First-principles data

RPBE on rescaled r2SCAN geometries run on MoN [No. 62], Ar_i diffusion, in its equilibrium configuration Ar kicks out a host N atom and occupies its site (remark: not checked against measurements; the small cell strains the interstitial, raising its energy; the barrier along one axis is at rougher settings; one hop wasn't confirmed by a DFT saddle, so a barrier may be higher) finished: migration barrier for diffusion along [010] (without zero-point energy) = 1.96 eV, migration barrier for diffusion along [010] (with zero-point energy from r2SCAN) = 1.96 eV